Calculated properties

We ran HISS on interstitial O in amorphous Ga-Zn oxide (Ga:Zn = 1:1) (at a site where it rests at charge 0 as a peroxide ion, with O bonded to Ga at 1.91 Å, Zn at 2.00 Å, and O bonded to Ga at 1.89 Å, Zn at 2.32 Å) (remark: a learned potential made the glass; not checked against measurements, and a related check on crystals missed; a single hole may be bound too weakly; one site in one model; a lower form of another sort isn't counted) and found that its effective U parameter (correlation energy) is -1.29 eV.

When O vacancy in the vicinity of the a-InGaZnO₄/a-SiO₂ interface (at a depth of 2.2 Å in amorphous InGaZnO₄ from interface 1) is calculated with HISS (remark: one site in one model; shallow levels aren't counted; a lower structure may be missing), the stable charge state at the VBM of amorphous InGaZnO₄ is 2 e and the equilibrium charge state at E_F = E_C in a-InGaZnO₄ is 0.00 e.

We ran HSE06 on r²SCAN geometries on an O atom (bonded to 2 In and 1 Ga; 2.82 Å from the defect) at an O vacancy holding two H (charge +2; as one H on metal and a hydroxyl; the missing O was bonded to 4 In; nearest metals In at 2.0 Å, In at 2.2 Å, In at 2.3 Å, In at 2.5 Å and Ga at 3.5 Å) in amorphous phase of In-Ga-Zn-O with 3:1:2 cation stoichiometry (remark: such values missed their lab check; a learned potential made the glass; includes a lasting rearrangement of the glass; the sign means little, as η is near 1) and found that its NQCC C_Q for ¹⁷O is 3.91 MHz.

We ran PBE0-D3(BJ)/SMD//B3LYP-D4 on Si–Si bond scission by H₂F₃⁻ in water for the silicon model cluster SiH(SiH₃)₂–SiH₃ (3 additional explicit H₂O, etchant at 1 mol L⁻¹, alternative pathway (direct, no adduct) rather than the lowest found) (remark: this method missed its lab check) and found that its activation free energy at 25 °C (largest rise from the reactants or any earlier minimum) is 121.4 kJ/mol.

We ran ωB97M(2)//PBE0-D3(BJ) on the gas-phase reaction cyclo[C(CH2)CHCHCHCH] → cyclo[C(CH)CHCHCHCH] + H and found that its ΔH_r(T = 298 K) is 471.6 kJ/mol.

We ran optB88-vdW on rev-vdW-DF2 geometries on an ordered monolayer of the thiol C11H24S (R-SH → RS* + ½ H2, R = undecyl) on unfunctionalized TiN(100) (3.74 molecules per square nanometre, with 1 in the computational cell) (remark: not checked against measurements; noisy by about 0.05 eV) and found that its Φ_bare is 3.20 eV.

When a Zn atom (bonded to 3 O and 1 H; to 4 O without the defect; 1.66 Å from the defect) at an O vacancy holding one H (charge +1; as H on metal; the missing O was bonded to 1 In and 3 Zn; nearest metals Zn at 1.7 Å, In at 2.1 Å, Zn at 2.2 Å, Zn at 2.5 Å and Zn at 3.1 Å) in a-In-Zn-O (cation ratio In:Zn = 1:3) is calculated with HSE06 on r²SCAN geometries (remark: such values missed their lab check; a learned potential made the glass), the C_Q(⁶⁷Zn) is 15.2 MHz.

When the B_In defect in zincblende InP (F4̄3m) (charge 0, Td symmetry, local vibrational mode: the 2nd highest of 2, 3-fold degenerate, in a phonon gap) is calculated with r²SCAN (remark: its lab check passed, but had no case like this), the harmonic vibrational frequency is 229 cm-1, the harmonic vibrational frequency (64-site supercell, single k-point) is 231 cm-1 and the harmonic vibrational frequency with the defect's ¹¹B replaced by ¹⁰B is 230 cm-1.

We ran rev-vdW-DF2 on r²SCAN+rVV10 geometries on one N atom on free-standing pristine graphene (remark: barely checked against measurements) and found that its adsorption energy E_ads at the most favourable site (referenced to the free atom, positive means bound) is 0.79 eV and its energy relative to ½ N2 (at its deepest site) is 4.33 eV.

When an In atom (neighbours O at 2.07, 2.10, 2.12, 2.21 and 2.27 Å; nearest metal Zn at 2.98 Å; 4.36 Å from the defect) at interstitial H (charge 0; as H on metal; nearest metals Zn at 1.7 Å, Zn at 1.8 Å, Zn at 2.9 Å, Zn at 3.2 Å and Zn at 3.2 Å) in a-In-Zn-O (cation ratio In:Zn = 1:5) is calculated with r²SCAN (remark: a learned potential made the glass; this method's Ga and In couplings were 30 to 70% too small in two measured radicals; the isotropic part lacks core polarization; this form is never the stable one in HSE06), the ¹¹⁵In isotropic hyperfine coupling constant is -28.8 MHz, the smallest-magnitude principal value of the ¹¹⁵In hyperfine tensor is -27.1 MHz, the ¹¹⁵In HFCC (intermediate-magnitude principal component) is -29.2 MHz and the A_max(¹¹⁵In) (hyperfine principal value of largest magnitude) is -30.3 MHz.

When an H atom (neighbours In at 1.79 Å (which has 3 O), In at 1.79 Å (5 O); nearest O at 2.36 and 2.54 Å) at an O vacancy holding two H (charge 0; as two H on metals; the missing O was bonded to 2 In, 1 Ga and 1 Zn; nearest metals In at 1.6 Å, Ga at 1.8 Å, Zn at 2.7 Å, In at 3.3 Å and Ga at 3.8 Å) in amorphous phase of In-Ga-Zn-O with 1:3:2 cation stoichiometry is calculated with r²SCAN (remark: such values missed their lab check, which had only other elements; a learned potential made the glass; the structure isn't a minimum in HSE06; includes a lasting rearrangement of the glass), the ²H quadrupolar coupling constant (C_Q) is 0.081 MHz and the electric field gradient asymmetry parameter is 0.34.

When P63mc GaN containing 2.7×10²¹ cm⁻³ of Sn_Ga substitutional defects (6.25% of Ga sites) (neutral dopants arranged periodically, fixed undoped r2SCAN cell, without spin-orbit interaction) is calculated with LAK on r²SCAN geometries (remark: the same calculation in HSE06 missed its lab check), the m*_opt ∥ c (undoped host, rigid bands, same n) is 0.583 mₑ and the optical effective mass perpendicular to the c axis (undoped host, rigid bands, same electron concentration) is 0.649 mₑ.

When the gas-phase reaction HfI4 + SiH3NHSiH3 → Hf(N(SiH3)2)I3 + HI (second reactant: a molecular model of an imide bridge; surface modeled: silicon nitride) is calculated with PBE0-D3(BJ)//ωB97X-D3(BJ) (remark: not checked against measurements; another of the model's groups binds in the highest saddle, which may lie too low), the activation enthalpy ΔH‡ at 298 K for the singlet pathway from isolated reactants is 51.9 kJ/mol.

When TiO₂ (anatase) (101) surface, clean before treatment, with O loss of 2.6 atoms/nm² compensated by 2 F per lost O (surface unit cell of 1.16 nm²) is calculated with r²SCAN+rVV10, the q_Ti from Bader analysis before modification, averaged over surface Ti that will bond to 1 added F is 2.33 e, the final-state mean Bader charge of surface titanium bonded to 1 added F is 2.38 e, the initial mean bond distance to back-bonded O neighbors, intact bonds, for surface Ti that takes up 1 added F is 1.999 angstrom and the mean bond distance from surface Ti carrying 1 added F to its back-bonded O neighbors, intact bonds, after modification is 1.938 angstrom.

When SiHF₃ adsorbed on the Mo(111) surface is calculated with rev-vdW-DF2 (remark: this method missed its lab check; some starts fell apart, so it may be short-lived), the energy of adsorption (negative = exothermic) is -0.31 eV and the reaction energy to form it from the gases HF, SiH₄ and H₂ is -4.22 eV.

When an O vacancy near the interface of amorphous Hf0.5Zr0.5O2 on amorphous SiO2 (3.1 Å into the amorphous SiO2 from interface 1, at a site bonded to 2 Si) is calculated with r²SCAN (remark: one site in one model; a nearby site is lower; a lower state of another sort isn't counted; not converged with the cell's size; the same calculation in HSE06 missed its lab check), the Hubbard U of the defect level, U_eff, with q = +1 as the middle charge state is -1.19 eV.

We ran harmonic transition-state theory on optB88-vdW//rev-vdW-DF2 on the reaction (Cp)* → cyclo[CCHCHCHCH]* + H* on Ni(111) (remark: the same calculation in rev-vdW-DF2 missed its lab check on barriers) and found that its base-10 logarithm of the forward reaction rate constant in s⁻¹ at 200 °C is 1.6, its base-10 logarithm of the forward reaction rate constant in s⁻¹ at 300 °C is 3.7, its base-10 logarithm of the forward reaction rate constant in s⁻¹ at 400 °C is 5.2 and its log10 of the site-normalized backward rate constant in s⁻¹ at unit coverages, 300 °C is 9.1.

When calcium- and fluorine-doped TiO₂ anatase (1 Ca in place of titanium and 2 F in place of oxygen in 8 formula units) (lowest in energy of the arrangements tried, relaxed to σ_ij = 0, P4̄2m space group, ideal anatase frame with a ≤ b, one domain, fixed-strain response at 0 K) is calculated with r²SCAN+rVV10 with PBEsol's Born charges and ε∞ (remark: this method missed its lab check), the mean zero-frequency dielectric permittivity ε(0) is 36.3, the a-axis static dielectric constant is 44.0, the static dielectric constant along b is 44.0 and the static permittivity ε_c is 20.7.

When the Ti_Y defect in rhombohedral YOF (under the most favourable growth conditions for the dopant, Δμ_Ti = -1.02 eV and Δμ_Y = -3 eV relative to the elemental phases) is calculated with r²SCAN with HSE06 band edges (remark: not checked against measurements), the defect formation energy of the +1 charge state for E_F at the valence band edge is -3.11 eV, the defect formation energy of the 0 charge state for E_F at the valence band edge is 1.15 eV, the defect formation energy of the -1 charge state for E_F at the valence band edge is 6.20 eV and the ΔH_f (E_F = E_VBM + E_g/2) is 0.21 eV.

We ran r²SCAN-D4//ωB97X-D3(BJ) on the ionizing collision of an electron with a free C₃F₆ molecule producing CF₃CFCF + F⁺ + 2e (parent molecule: hexafluoropropene) and found that its 0 K thermochemical threshold energy is 22.82 eV.

When an O atom (neighbours Ga at 1.85 Å (which has 3 O), Zn at 1.90 Å (3 O), Zn at 1.97 Å (4 O); 3.13 Å from the defect) at an O vacancy (charge +1; the missing O was bonded to 1 Ga and 2 Zn; nearest metals Ga at 1.7 Å, Zn at 2.0 Å, Zn at 2.1 Å, Zn at 3.0 Å and Ga at 3.5 Å) in amorphous phase of In-Ga-Zn-O with 2:1:3 cation stoichiometry is calculated with LAK on r²SCAN geometries (remark: not checked against measurements; a learned potential made the glass; this form is never the stable one in HSE06), the Fermi contact coupling A_iso of ¹⁷O is -41.6 MHz, the smallest-magnitude ¹⁷O A-tensor principal component is -29.6 MHz, the principal value of A(¹⁷O) with the second-largest magnitude is -30.0 MHz and the principal ¹⁷O hyperfine coupling constant of largest magnitude is -65.3 MHz.

When an O atom (bonded to 3 In and 1 Ga at 1.89 to 2.22 Å) in amorphous phase of In-Ga-Zn-O with 10:1:1 cation stoichiometry (quenched structure 1, no defects) is calculated with r²SCAN (remark: such values missed their lab check; a learned potential made the glass), the NQCC C_Q for ¹⁷O is -1.80 MHz and the electric field gradient asymmetry parameter is 0.67.

We ran LDA on polar Pca2₁ ZrO₂ containing La on 6.25% of cation sites together with compensating O-site vacancies on 1.56% of O sites (coherently strained (001) film, -1% biaxial, disorder represented by one Zr₃₀La₂O₆₃ quasirandom cell, single ferroelectric domain, 1-axis long, 3-axis parallel to the fluorite-referenced polarization) (remark: not checked against measurements) and found that its piezoelectric constant e33 is -1.63 C/m2, its piezoelectric constant e31 is -0.74 C/m2, its piezoelectric constant e32 is -1.76 C/m2, its piezoelectric constant e15 is -0.07 C/m2 and its piezoelectric constant e24 is 0.82 C/m2.

When the loss of one H atom from adsorbed NH₃ to the Ru(0001) surface, leaving NH₂* and H*, at a CH precoverage of 9.8 per nm² (1.02 nm² surface supercell) is calculated with RPBE//rev-vdW-DF2 (remark: not checked against measurements), the reaction energy with each species adsorbed separately is 0.01 eV.

When Mg in place of Al paired with Hf in place of Al at the 180° domain wall on (10-10) in wurtzite AlN (the zigzag inversion boundary IDB*, charge 0, defect at (0.333, 0.667, 0) and (-0.333, 0.333, -0.5) of the non-polar parent's cell, one defect per 93 Å² of wall) is calculated with HSE06 on r²SCAN+rVV10 geometries (remark: not checked against measurements), the binding energy of the defect to the domain wall, positive for attraction is 0.053 eV and the absolute domain-to-domain energy difference of the defect is 0.074 eV.

When Y-doped wurtzite AlN with Y on 16.7% of cation sites (film orientation (0001), -2% biaxial strain, Al₄₀Y₈N₄₈ simulation cell, one quasi-random structure) is calculated with r²SCAN+rVV10, the density is 3.823 g cm⁻³, the effective polar phonon frequency perpendicular to the c axis is 618 cm-1 and the effective frequency of polar phonons polarized along c is 548 cm-1.

We ran harmonic transition-state theory on rev-vdW-DF2 on RuCl_ads → Ru_ads + Cl_ads on RuAl(100), Al-terminated (remark: this method missed its lab check on barriers) and found that its base-10 logarithm of the forward reaction rate constant in s⁻¹ at 200 °C is 6.5, its base-10 logarithm of the forward reaction rate constant in s⁻¹ at 300 °C is 7.5, its base-10 logarithm of the forward reaction rate constant in s⁻¹ at 400 °C is 8.3 and its log10 of the site-normalized backward rate constant in s⁻¹ at unit coverages, 300 °C is 8.0.

When the reaction Cl(g) + H* → HCl(g) (abstraction by a radical) at a surface Si atom at a step's edge on H-saturated 4H-SiC(0001̄) with single-bilayer steps (surface cell area 2.62 nm²) is calculated with HSE06-D3(BJ)//r²SCAN+rVV10 (remark: not checked against measurements; a carrier lies partly on the slab's underside), the reaction energy from separated reactants to separated products is -0.63 eV.

We ran r²SCAN+rVV10 on Rh_5/NiAl(110) (clean surface) (most stable configuration found, no reaction with the surface) (remark: this method missed its lab check) and found that its average adatom–adatom binding energy per atom of the cluster, isolated-adatom reference (positive = attractive) is 0.41 eV, its energy per atom relative to the bulk metal is 0.78 eV, its cluster binding energy per atom with respect to atoms in vacuum (> 0 if bound) is 5.01 eV and its dissociation energy into adsorbed 3-atom and 2-atom clusters is 0.75 eV.

When an individual Cu adatom on Rh(111) at +1.5% (tensile) in-plane biaxial strain is calculated with transition-state theory on RPBE with PBEsol's prefactor (remark: not checked against measurements; only a scale, as the barrier is under 3 kT), the adatom hop rate per path along the easy diffusion direction at 250 °C is 2e+11 s⁻¹ and the adatom hop rate per path along the easy diffusion direction at 400 °C is 3.4e+11 s⁻¹.

When the reaction NH3* + Cl* → NH2* + HCl* on Cu(111) is calculated with RPBE//rev-vdW-DF2 (remark: the top lies below the separated reactants or products), the barrier height from the separately adsorbed reactants is 1.45 eV.

When the dissociation of InClBr₂ into InBr₂ and Cl in the gas phase is calculated with PBE0-D3(BJ)//ωB97X-D3(BJ) (remark: not checked against measurements), the bond dissociation energy at 0 K is 3.56 eV.